Calculations on Sb2TeO6 (Ccce) with HSE06 hybrid DFT yield an onset of the high-absorption region (α ≥ 10/μm) of 3.388 eV, a spectral reflectance at 589 nm of 17.08 %, an index of refraction n for 589 nm light of 2.409, an extinction coefficient κ (λ = 589 nm) of 0.000, an index of refraction n for 193 nm light of 2.590 and an extinction coefficient κ (λ = 193 nm) of 1.162.

Calculations on O2Se (Pmc21) (biaxial ε_∥ = -2%, (010) plane) with GAM yield an onset of the high-absorption region (α ≥ 10/μm) of 4.276 eV, a spectral reflectance at 589 nm of 13.69 %, an index of refraction n for 589 nm light of 2.174, an extinction coefficient κ (λ = 589 nm) of 0.000, an index of refraction n for 193 nm light of 2.004 and an extinction coefficient κ (λ = 193 nm) of 1.466. In experiments on unstrained O2Se (P42/mbc), the refractive index is 1.76 (at 589 nm).

With HSEsol, we obtain for Mg2ZrTiO6 (R3) an onset of the high-absorption region (α ≥ 10/μm) of 5.393 eV, a spectral reflectance at 589 nm of 11.80 %, an index of refraction n for 589 nm light of 2.047, an extinction coefficient κ (λ = 589 nm) of 0.000, an index of refraction n for 193 nm light of 2.179 and an extinction coefficient κ (λ = 193 nm) of 0.850.

Calculations on AsLi3O4 (P-43n) (biaxial ε_∥ = +3%, (001) plane) with r2SCAN meta-GGA yield an onset of the high-absorption region (α ≥ 10/μm) of 5.552 eV, a spectral reflectance at 589 nm of 7.076 %, an index of refraction n for 589 nm light of 1.725, an extinction coefficient κ (λ = 589 nm) of 0.000, an index of refraction n for 193 nm light of 2.094 and an extinction coefficient κ (λ = 193 nm) of 0.329.

With BEEF-vdW, we obtain for skippenite (Bi2Se2Te) (R-3m) (+3.6% axial strain in the [0001] direction) an onset of the high-absorption region (α ≥ 10/μm) of 1.360 eV, a spectral reflectance at 589 nm of 57.94 %, an index of refraction n for 589 nm light of 5.274, an extinction coefficient κ (λ = 589 nm) of 3.285, an index of refraction n for 193 nm light of 0.920 and an extinction coefficient κ (λ = 193 nm) of 1.033.

Calculations on AuGeRhS4 (Imma) with SCAN+rVV10 yield an onset of the high-absorption region (α ≥ 10/μm) of 1.440 eV, a spectral reflectance at 589 nm of 40.54 %, an index of refraction n for 589 nm light of 4.060, an extinction coefficient κ (λ = 589 nm) of 1.308, an index of refraction n for 193 nm light of 2.053 and an extinction coefficient κ (λ = 193 nm) of 1.824.

With HSE06 hybrid DFT, we obtain for cubic antiperovskite Ca3GeO (Pm-3m) (+2% biaxial strain in the (001) plane) an onset of the high-absorption region (α ≥ 10/μm) of 1.612 eV, a spectral reflectance at 589 nm of 35.34 %, an index of refraction n for 589 nm light of 3.542, an extinction coefficient κ (λ = 589 nm) of 1.131, an index of refraction n for 193 nm light of 0.885 and an extinction coefficient κ (λ = 193 nm) of 1.366.

With DFT (PBEsol), we obtain for scheelite-type LuO4V (+2% axial strain in the [110] direction) an onset of the high-absorption region (α ≥ 10/μm) of 3.041 eV, a spectral reflectance at 589 nm of 19.58 %, an index of refraction n for 589 nm light of 2.587, an extinction coefficient κ (λ = 589 nm) of 0.000, an index of refraction n for 193 nm light of 2.160 and an extinction coefficient κ (λ = 193 nm) of 1.059.

Calculations on As4Se2S3 (C2/c) (-3.6% uniaxial strain along [100]) with DFT-LDA yield an onset of the high-absorption region (α ≥ 10/μm) of 1.540 eV, a spectral reflectance at 589 nm of 39.95 %, an index of refraction n for 589 nm light of 3.860, an index of refraction n for 193 nm light of 1.712 and an extinction coefficient κ (λ = 193 nm) of 1.829.

With HSE06 hybrid DFT, we obtain for MgMoN2 (P63/mmc) (+3% [11-20]/[0001] shear strain) an onset of the high-absorption region (α ≥ 10/μm) of 2.639 eV, a spectral reflectance at 589 nm of 30.57 %, an index of refraction n for 589 nm light of 3.473, an extinction coefficient κ (λ = 589 nm) of 0.001, an index of refraction n for 193 nm light of 3.185 and an extinction coefficient κ (λ = 193 nm) of 1.543.

Calculations on Mg3O8Si2Sn (C2/m) with DFT (PBEsol) yield an onset of the high-absorption region (α ≥ 10/μm) of 2.645 eV, a spectral reflectance at 589 nm of 13.17 %, an index of refraction n for 589 nm light of 2.139, an extinction coefficient κ (λ = 589 nm) of 0.000, an index of refraction n for 193 nm light of 1.968 and an extinction coefficient κ (λ = 193 nm) of 0.527.

Calculations on AlCuGa4Te8 (P-42m) (+1.5% axial strain in the [001] direction) with r2SCAN meta-GGA yield an onset of the high-absorption region (α ≥ 10/μm) of 1.853 eV, a spectral reflectance at 589 nm of 32.84 %, an index of refraction n for 589 nm light of 3.537, an extinction coefficient κ (λ = 589 nm) of 0.695, an index of refraction n for 193 nm light of 1.515 and an extinction coefficient κ (λ = 193 nm) of 2.261.

With RS-DDH, we obtain for AlCsO8Se2 (P-3m1) (at p = 8 GPa) an onset of the high-absorption region (α ≥ 10/μm) of 8.379 eV, a spectral reflectance at 589 nm of 5.377 %, an index of refraction n for 589 nm light of 1.604, an extinction coefficient κ (λ = 589 nm) of 0.000, an index of refraction n for 193 nm light of 1.729 and an extinction coefficient κ (λ = 193 nm) of 0.000.

Calculations on trigonal Se (P3121) with DFT-LDA (remark: doubtful: the result may owe much to the strain of another method's geometry) yield an onset of the high-absorption region (α ≥ 10/μm) of 1.635 eV.

With TASK, we obtain for OSr (P63/mmc) (biaxial ε_∥ = -2%, (11-20) plane) an onset of the high-absorption region (α ≥ 10/μm) of 6.217 eV, a spectral reflectance at 589 nm of 8.147 %, an index of refraction n for 589 nm light of 1.799, an extinction coefficient κ (λ = 589 nm) of 0.000, an index of refraction n for 193 nm light of 2.147 and an extinction coefficient κ (λ = 193 nm) of 0.175. When unstrained OSr (rock-salt, Fm-3m) is measured, the refractive index is 1.87 (at 589 nm).

With SOGGA, we obtain for Mg2Ta2O7 (C2/m) an onset of the high-absorption region (α ≥ 10/μm) of 4.527 eV, a spectral reflectance at 589 nm of 11.90 %, an index of refraction n for 589 nm light of 2.053, an extinction coefficient κ (λ = 589 nm) of 0.000, an index of refraction n for 193 nm light of 2.402 and an extinction coefficient κ (λ = 193 nm) of 0.721.

Calculations on ordered Sn0.5Ge0.5Se2 (P-42c) with vdW-DF2 yield an onset of the high-absorption region (α ≥ 10/μm) of 1.886 eV, a spectral reflectance at 589 nm of 31.17 %, an index of refraction n for 589 nm light of 3.386, an extinction coefficient κ (λ = 589 nm) of 0.664, an index of refraction n for 193 nm light of 1.542 and an extinction coefficient κ (λ = 193 nm) of 1.793.

Calculations on SSeSn2Te2 (P2) with HLE17 yield an onset of the high-absorption region (α ≥ 10/μm) of 1.062 eV, a spectral reflectance at 589 nm of 52.45 %, an index of refraction n for 589 nm light of 2.812, an extinction coefficient κ (λ = 589 nm) of 3.021, an index of refraction n for 193 nm light of 1.308 and an extinction coefficient κ (λ = 193 nm) of 1.772.

With DD-r2SCANH, we obtain for CdO3Sn (R-3c) (biaxial ε_∥ = -1%, (0001) plane) an onset of the high-absorption region (α ≥ 10/μm) of 4.498 eV, a spectral reflectance at 589 nm of 10.43 %, an index of refraction n for 589 nm light of 1.954, an extinction coefficient κ (λ = 589 nm) of 0.000, an index of refraction n for 193 nm light of 2.125 and an extinction coefficient κ (λ = 193 nm) of 0.373.

Calculations on Cd5SSe5Zn (P3m1) with HSE06 hybrid DFT yield an onset of the high-absorption region (α ≥ 10/μm) of 3.122 eV, a spectral reflectance at 589 nm of 19.40 %, an index of refraction n for 589 nm light of 2.554, an extinction coefficient κ (λ = 589 nm) of 0.208, an index of refraction n for 193 nm light of 2.154 and an extinction coefficient κ (λ = 193 nm) of 1.300.

With DFT (PBEsol), we obtain for HgO7V2Zn (C2) (C2 configuration, 33% heteroatomic pairs) an onset of the high-absorption region (α ≥ 10/μm) of 2.494 eV, a spectral reflectance at 589 nm of 24.76 %, an index of refraction n for 589 nm light of 2.957, an extinction coefficient κ (λ = 589 nm) of 0.252, an index of refraction n for 193 nm light of 1.769 and an extinction coefficient κ (λ = 193 nm) of 1.580.

Calculations on AgLi3Lu4Se8 (P-3m1) with DFT (PBEsol) yield an onset of the high-absorption region (α ≥ 10/μm) of 2.165 eV, a spectral reflectance at 589 nm of 33.15 %, an index of refraction n for 589 nm light of 3.668, an extinction coefficient κ (λ = 589 nm) of 0.399, an index of refraction n for 193 nm light of 2.203 and an extinction coefficient κ (λ = 193 nm) of 2.128.

With HSE06 hybrid DFT, we obtain for BiO4Sc (Cmmm) (+1% equibiaxial strain in (010), other strain components zero) an onset of the high-absorption region (α ≥ 10/μm) of 3.425 eV, a spectral reflectance at 589 nm of 14.75 %, an index of refraction n for 589 nm light of 2.247, an extinction coefficient κ (λ = 589 nm) of 0.013, an index of refraction n for 193 nm light of 2.167 and an extinction coefficient κ (λ = 193 nm) of 0.472.

With HSE06 hybrid DFT, we obtain for MgO8P4 (P-1) an onset of the high-absorption region (α ≥ 10/μm) of 3.980 eV, a spectral reflectance at 589 nm of 10.39 %, an index of refraction n for 589 nm light of 1.944, an extinction coefficient κ (λ = 589 nm) of 0.103, an index of refraction n for 193 nm light of 2.121 and an extinction coefficient κ (λ = 193 nm) of 0.677.

With DFT (PBEsol), we obtain for cubic Ag3O4P (-1.6% axial strain in the [001] direction) an onset of the high-absorption region (α ≥ 10/μm) of 3.559 eV, a spectral reflectance at 589 nm of 15.51 %, an index of refraction n for 589 nm light of 2.281, an extinction coefficient κ (λ = 589 nm) of 0.186, an index of refraction n for 193 nm light of 1.831 and an extinction coefficient κ (λ = 193 nm) of 0.980. When unstrained Ag3O4P (cubic H2_1, P-43n) is measured, the refractive index is 1.975 (at 589 nm).

Calculations on Sr3MoO6 (C2/m) (at 10 GPa) with GW (G0W0 from r2SCAN) yield an onset of the high-absorption region (α ≥ 10/μm) of 4.561 eV, a spectral reflectance at 589 nm of 12.96 %, an index of refraction n for 589 nm light of 2.125, an extinction coefficient κ (λ = 589 nm) of 0.000, an index of refraction n for 193 nm light of 1.481 and an extinction coefficient κ (λ = 193 nm) of 1.013.

With r2SCAN meta-GGA, we obtain for IrLa6O12 (R-3) (+3% equibiaxial strain in (0001), other strain components zero) an onset of the high-absorption region (α ≥ 10/μm) of 1.780 eV, a spectral reflectance at 589 nm of 24.67 %, an index of refraction n for 589 nm light of 2.557, an extinction coefficient κ (λ = 589 nm) of 0.962, an index of refraction n for 193 nm light of 2.456 and an extinction coefficient κ (λ = 193 nm) of 0.910.

Calculations on Ac2HfN2Se2 (I4/mmm) (cell parameters taken from Ac2HfN2S2) with r2SCAN meta-GGA yield an onset of the high-absorption region (α ≥ 10/μm) of 2.930 eV, a spectral reflectance at 589 nm of 25.45 %, an index of refraction n for 589 nm light of 3.017, an extinction coefficient κ (λ = 589 nm) of 0.226, an index of refraction n for 193 nm light of 2.662 and an extinction coefficient κ (λ = 193 nm) of 1.936.

Calculations on Ag2S2SiTe2Zn (C2) with HSE12s yield an onset of the high-absorption region (α ≥ 10/μm) of 2.895 eV, a spectral reflectance at 589 nm of 24.45 %, an index of refraction n for 589 nm light of 2.954, an extinction coefficient κ (λ = 589 nm) of 0.088, an index of refraction n for 193 nm light of 2.258 and an extinction coefficient κ (λ = 193 nm) of 1.900.

With SOGGA11-X, we obtain for Cd2Mg2S2SeTe (Pm) an onset of the high-absorption region (α ≥ 10/μm) of 5.161 eV, a spectral reflectance at 589 nm of 12.49 %, an index of refraction n for 589 nm light of 2.093, an extinction coefficient κ (λ = 589 nm) of 0.000, an index of refraction n for 193 nm light of 2.978 and an extinction coefficient κ (λ = 193 nm) of 0.913.

With rSCAN, we obtain for BLiSe2 (I-42d) (-1.5% uniaxial deformation along [001], cell otherwise fixed) an onset of the high-absorption region (α ≥ 10/μm) of 4.180 eV, a spectral reflectance at 589 nm of 20.07 %, an index of refraction n for 589 nm light of 2.623, an extinction coefficient κ (λ = 589 nm) of 0.000, an index of refraction n for 193 nm light of 2.669 and an extinction coefficient κ (λ = 193 nm) of 2.465.

Calculations on Ge5S2SeTe2 (I4mm) with r2SCAN meta-GGA (remark: doubtful) yield an onset of the high-absorption region (α ≥ 10/μm) of 0.843 eV.